Calculated properties

At the r2SCAN level, orthorhombic Co$_3$Pt in Pmmn, orthorhombic shows an elastic constant (C11) of 414 GPa, an elastic constant (C12) of 134 GPa, an elastic constant (C13) of 164 GPa, an elastic constant (C22) of 385 GPa, an elastic constant (C23) of 161 GPa and an elastic constant (C33) of 366 GPa. At the r2SCAN level, Pd3(AsO4)2 in P-1 shows a distance to the next valence band of 0.26 eV. According to r2SCAN, triclinic Au$_5$Si in P1, triclinic (remark: metallic, and in good metals electrons carry most of the heat) has a bulk over shear modulus of 4.24, a longitudinal sound speed of 3.01 km/s, a transverse sound speed of 1.27 km/s, a mean sound speed of 1.44 km/s, a Debye temperature of 162 K and a minimum lattice thermal conductivity of 0.44 W/(m K). According to r²SCAN+rVV10, C8H5F3N2O in P-1 has an electrons per atom (filled shells, N 2p) of 3.6, a band centre from the valence band top (filled shells, N 2p) of -4.58 eV, an electrons per atom (filled shells, F 2p) of 5.2 and a band centre from the valence band top (filled shells, F 2p) of -6.19 eV.